DFT results

Formula  Symmetry  System  Method  Remark  Result
α-quartz SiO2  P3221  F on O's site next to Hf on Si's site, net spin 1 μB at charge 0 and 0 μB at charge -1, in a metastable form at charge -1  HSE06 hybrid DFT  it has rearranged away from the named sites; one charge is never the lowest (negative U); one vibration describes it poorly; such values missed their lab check  Huang–Rhys factor on the q = 0 potential energy surface, starting from the q = -1 structure 59; effective phonon frequency ħΩ for charge state 0 in the 0/-1 configuration coordinate diagram 26 meV; Huang–Rhys factor on the q = -1 potential energy surface, starting from the q = 0 structure 66; effective phonon frequency ħΩ for charge state -1 in the 0/-1 configuration coordinate diagram 27 meV; emission FWHM at 0 K for electron capture in charge state 0 0.67 eV; 0 K emission peak width (FWHM) for capture of a VBM hole by the -1 charge state 0.62 eV
diamond-cubic Ge  Fd-3m  Bi on Ge's site next to P on Ge's site, net spin 1 μB at charge +1 and 0 μB at charge 0  DD-r2SCAN  one charge is never the lowest (negative U); it has rearranged away from the named sites; one vibration describes it poorly; from an extrapolated curve; such values missed their lab check  Huang–Rhys factor on the q = +1 potential energy surface, starting from the q = 0 structure 42; Huang–Rhys factor on the q = 0 potential energy surface, starting from the q = +1 structure 27
monoclinic ZrO2  P21/c  C on O's site, on the O site with 3 Zr neighbours at a mean 2.09 Å, net spin 1 μB at charge +3 and 2 μB at charge +2  r2SCAN meta-GGA  it has rearranged away from the named sites; one charge is never the lowest (negative U); the spin is unsure; one vibration describes it poorly; such values missed their lab check  Huang–Rhys factor on the q = +3 potential energy surface, starting from the q = +2 structure 24; effective phonon frequency ħΩ for charge state +3 in the +3/+2 configuration coordinate diagram 76 meV; effective phonon frequency ħΩ for charge state +2 in the +3/+2 configuration coordinate diagram 32 meV
wurtzite AlN  P63mc  As on Al's site, net spin 1 μB at charge +1 and 0 μB at charge 0  HISS  one charge is never the lowest (negative U); one vibration describes it poorly; such values missed their lab check  Huang–Rhys factor on the q = +1 potential energy surface, starting from the q = 0 structure 28; effective phonon frequency ħΩ for charge state +1 in the +1/0 configuration coordinate diagram 51 meV; Huang–Rhys factor on the q = 0 potential energy surface, starting from the q = +1 structure 29; effective phonon frequency ħΩ for charge state 0 in the +1/0 configuration coordinate diagram 52 meV; emission FWHM at 0 K for electron capture in charge state +1 0.38 eV; 0 K emission peak width (FWHM) for capture of a VBM hole by the 0 charge state 0.53 eV